DFT results

Compound  Space group  Functional  Energy of formation [eV per atom]  observed
MgPt2Zn2  P4/mbm  DFT-r2SCAN  -0.65  -
Tl2MgU2Se6  C2/m  r2SCAN+rVV10  -1.21  -
CuAl2O4  Cm  r2SCAN+U  -2.59  CuAl2O4 (Fd-3m): formation enthalpy = -1823 kJ/mol (298 K)
Nb3SI4Cl3  P3m1  r2SCAN+rVV10  -1.15  -